Computed values

crystal  symmetry  case  method  result
tetragonal BiBaLiTe  I4/mmm, tetragonal  -  r2SCAN+rVV10  least plasma energy over polarisations 0.07 eV; share of sunlight that a flat surface absorbs 50 %; plasmonic quality −ε1/ε2 at 633 nm 0.00; reflectance at 633 nm 42 %
tetragonal Os₂CsB₂  I4/mmm, tetragonal  wavelength: 633, thickness: 10  DFT (r2SCAN)  least plasma energy over polarisations 0.24 eV; ratio of the second-greatest to the greatest of the three principal plasma energies 1; width of the clear window above the lowest plasmon 0.00 eV; reflectance at 633 nm 25 %; plasmonic quality −ε1/ε2 at 633 nm 0.00; lightness L* 60
Ca2Tl  P63/mmc  wavelength: 300, thickness: 10  DFT (r2SCAN)  least plasma energy over polarisations 2.45 eV; ratio of the second-greatest to the greatest of the three principal plasma energies 0.62; reflectance at 300 nm 43 %; plasmonic quality −ε1/ε2 at 300 nm 0.27; lightness L* 81; redness a* 0.00
tetragonal In₃Li₂  P4/mmm, tetragonal  wavelength: 532, thickness: 10  DFT (PBEsol)  least plasma energy over polarisations 5.63 eV; ratio of the second-greatest to the greatest of the three principal plasma energies 1; reflectance at 532 nm 85 %; plasmonic quality −ε1/ε2 at 532 nm 2.21; lightness L* 94; redness a* 0.00
TaTe4  P4/mcc  -  r2SCAN+rVV10  least plasma energy over polarisations 2.01 eV; share of sunlight that a flat surface absorbs 56 %; plasmonic quality −ε1/ε2 at 633 nm 0.00; reflectance at 633 nm 44 %; transmittance of daylight through a film 10 nm thick 26 %; contrast of the reflectance between polarisations at 633 nm 18 points
Li7Hg  Pm-3  wavelength: 555, thickness: 10  DFT (PBEsol)  least plasma energy over polarisations 5.32 eV; ratio of the second-greatest to the greatest of the three principal plasma energies 1; reflectance at 555 nm 85 %; plasmonic quality −ε1/ε2 at 555 nm 3.36; lightness L* 94; redness a* -4
TiSe  P63/mmc  wavelength: 633, thickness: 200  DFT (PBEsol)  least plasma energy over polarisations 2.82 eV; reflectance at 633 nm 54 %; plasmonic quality −ε1/ε2 at 633 nm 0.03; lightness L* 78; redness a* -1; yellowness b* 3
tetragonal Sn₃Mg₅  P4/nmm, tetragonal  wavelength: 633, thickness: 10  DFT (r2SCAN)  least plasma energy over polarisations 1.33 eV; reflectance at 633 nm 50 %; plasmonic quality −ε1/ε2 at 633 nm 0.00; lightness L* 80; redness a* -2; yellowness b* -7
trigonal Th₂BaP₃  P3̄m1, trigonal  -  r2SCAN+rVV10  least plasma energy over polarisations 2.02 eV; share of sunlight that a flat surface absorbs 66 %; plasmonic quality −ε1/ε2 at 633 nm 0.00; reflectance at 633 nm 31 %; transmittance of daylight through a film 10 nm thick 49 %; contrast of the reflectance between polarisations at 633 nm 4 points
trigonal SnZnK₇Rb  P3m1, trigonal  wavelength: 633, thickness: 10  DFT (r2SCAN)  least plasma energy over polarisations 1.33 eV; ratio of the second-greatest to the greatest of the three principal plasma energies 1; width of the clear window above the lowest plasmon 0.06 eV; reflectance at 633 nm 67 %; plasmonic quality −ε1/ε2 at 633 nm 1.98; lightness L* 71
hexagonal BeBaP  P6̄m2, hexagonal  wavelength: 800, thickness: 10  DFT (PBEsol)  least plasma energy over polarisations 2.70 eV; reflectance at 800 nm 37 %; plasmonic quality −ε1/ε2 at 800 nm 0.00; lightness L* 64; redness a* 4; yellowness b* 14
monoclinic NiFeP₂  P2₁/m, monoclinic  wavelength: 633, thickness: 10  DFT (PBEsol)  least plasma energy over polarisations 2.77 eV; ratio of the second-greatest to the greatest of the three principal plasma energies 0.84; reflectance at 633 nm 47 %; plasmonic quality −ε1/ε2 at 633 nm 0.00; lightness L* 73; redness a* 0.00
tetragonal Bi₂Cs₂O₅  P4/mmm, tetragonal  -  DFT (r2SCAN)  least plasma energy over polarisations 0.31 eV; share of sunlight that a flat surface absorbs 61 %; plasmonic quality −ε1/ε2 at 633 nm 0.00; reflectance at 633 nm 20 %; transmittance of daylight through a film 10 nm thick 82 %; contrast of the reflectance between polarisations at 633 nm 9 points
Mg2Ru2Al  I4/mmm  -  DFT (r2SCAN)  least plasma energy over polarisations 2.38 eV; mean ε2 of the transitions between bands from 800 to 2500 nm 28.6
orthorhombic Ga₃Sr  Cmcm, orthorhombic  wavelength: 633, thickness: 10  r2SCAN+rVV10  least plasma energy over polarisations 2.13 eV; reflectance at 633 nm 58 %; plasmonic quality −ε1/ε2 at 633 nm 0.00; lightness L* 80; redness a* -1; yellowness b* 3
Sr2N  R-3m  -  DFT (r2SCAN)  least plasma energy over polarisations 1.05 eV; share of sunlight that a flat surface absorbs 70 %; plasmonic quality −ε1/ε2 at 633 nm 0.00; reflectance at 633 nm 21 %; transmittance of daylight through a film 10 nm thick 62 %
tetragonal Ni₂SrSi₂  I4/mmm, tetragonal  wavelength: 800, thickness: 10  DFT (PBE)  least plasma energy over polarisations 5.06 eV; reflectance at 800 nm 63 %; plasmonic quality −ε1/ε2 at 800 nm 0.88; lightness L* 69; redness a* 4; yellowness b* -4
hexagonal PbPdLu  P6̄2m, hexagonal  wavelength: 633, thickness: 10  DFT (PBE)  least plasma energy over polarisations 1.99 eV; reflectance at 633 nm 57 %; plasmonic quality −ε1/ε2 at 633 nm 0.07; lightness L* 77; redness a* 4; yellowness b* 2
tetragonal Ba₂TlTeO₆  I4/m, tetragonal  -  DFT (r2SCAN)  least plasma energy over polarisations 2.80 eV; share of sunlight that a flat surface absorbs 73 %; transmittance of daylight through a film 200 nm thick 7 %
K2Ag3BH4  P3m1  wavelength: 633, thickness: 10  DFT (r2SCAN)  least plasma energy over polarisations 0.43 eV; width of the clear window above the lowest plasmon 0.36 eV; reflectance at 633 nm 66 %; plasmonic quality −ε1/ε2 at 633 nm 3.80; lightness L* 85; redness a* -2
tetragonal HgSrCl  P4/nmm, tetragonal  -  r2SCAN+rVV10  least plasma energy over polarisations 1.00 eV; share of sunlight that a flat surface absorbs 52 %; plasmonic quality −ε1/ε2 at 633 nm 0.00; reflectance at 633 nm 40 %
monoclinic SrLi₃GeN₂  P2₁/m, monoclinic  wavelength: 633, thickness: 10  r2SCAN+rVV10  least plasma energy over polarisations 0.40 eV; width of the clear window above the lowest plasmon 0.80 eV; reflectance at 633 nm 34 %; plasmonic quality −ε1/ε2 at 633 nm 0.00; lightness L* 54; redness a* 14
orthorhombic Sn₄Mo₃Y₂  Immm, orthorhombic  wavelength: 250, thickness: 10  DFT (r2SCAN)  least plasma energy over polarisations 0.78 eV; ratio of the second-greatest to the greatest of the three principal plasma energies 0.85
tetragonal SnAl₃Ba  I4mm, tetragonal  wavelength: 633, thickness: 10  DFT (PBEsol)  least plasma energy over polarisations 2.83 eV; reflectance at 633 nm 63 %; plasmonic quality −ε1/ε2 at 633 nm 0.09; lightness L* 84; redness a* 0.00; yellowness b* -1
cubic Ga₂Ni  Fm3̄m, cubic  wavelength: 800, thickness: 10  DFT (PBE)  least plasma energy over polarisations 8.16 eV; reflectance at 800 nm 78 %; plasmonic quality −ε1/ε2 at 800 nm 1.61; lightness L* 76; redness a* 7; yellowness b* -14
rhombohedral Sc₄NaSe₅  R3̄m, rhombohedral  -  r2SCAN+rVV10  least plasma energy over polarisations 0.77 eV; share of sunlight that a flat surface absorbs 53 %; plasmonic quality −ε1/ε2 at 633 nm 0.00; reflectance at 633 nm 12 %; transmittance of daylight through a film 200 nm thick 12 %; contrast of the reflectance between polarisations at 633 nm 1 points
cubic SnLi₃  Fm3̄m, cubic  -  DFT (r2SCAN)  least plasma energy over polarisations 5.86 eV; share of sunlight that a flat surface absorbs 33 %; plasmonic quality −ε1/ε2 at 555 nm 0.00; reflectance at 555 nm 3 %; transmittance of daylight through a film 10 nm thick 90 %; contrast of the reflectance between polarisations at 555 nm 0 points
Zn3F7  Cmmm  wavelength: 633, thickness: 10  DFT (PBEsol)  least plasma energy over polarisations 0.62 eV; width of the clear window above the lowest plasmon 4.12 eV; reflectance at 633 nm 42 %; plasmonic quality −ε1/ε2 at 633 nm 0.00; lightness L* 55; redness a* 19
orthorhombic TlCaSr  Pnma, orthorhombic  wavelength: 300, thickness: 10  DFT (PBEsol)  least plasma energy over polarisations 1.27 eV; ratio of the second-greatest to the greatest of the three principal plasma energies 0.82; reflectance at 300 nm 40 %; plasmonic quality −ε1/ε2 at 300 nm 0.43; lightness L* 82; redness a* -4
trigonal Tl₄O  P3̄m1, trigonal  wavelength: 633, thickness: 10  DFT (r2SCAN)  least plasma energy over polarisations 3.80 eV; reflectance at 633 nm 55 %; plasmonic quality −ε1/ε2 at 633 nm 0.00; lightness L* 77; redness a* 2; yellowness b* -5
cubic InSr  Pm3̄m, cubic  -  DFT (r2SCAN)  least plasma energy over polarisations 5.68 eV; share of sunlight that a flat surface absorbs 33 %; plasmonic quality −ε1/ε2 at 633 nm 0.95; reflectance at 633 nm 65 %; share of daylight that a film 10 nm thick passes 38 %
monoclinic Ga₆Cu₂Ag₂O₉  P2₁/m, monoclinic  wavelength: 633, thickness: 10  DFT (r2SCAN)  least plasma energy over polarisations 0.09 eV; ratio of the second-greatest to the greatest of the three principal plasma energies 0.95; width of the clear window above the lowest plasmon 0.00 eV; reflectance at 633 nm 54 %; plasmonic quality −ε1/ε2 at 633 nm 1.31; lightness L* 57